cubic VCu3 (Pm-3m, cubic), lattice fixed to that of VIr3 by PBEsol+SOC => near-Fermi-level density of states (DOS, window half-width ≈ 0.2 eV) 0.647 states/eV per atom, highest spin moment of any atom 2.192 μ_B, magnitude of the largest atomic orbital magnetic moment 0.016 μ_B